DFT results

DFT-LDA run on NiGe2 [Fm-3m], (311) surface, 8.5 Å film (remark: doubtful: it includes the strain energy of another functional's geometry) finished: surface energy = 1.22 J/m2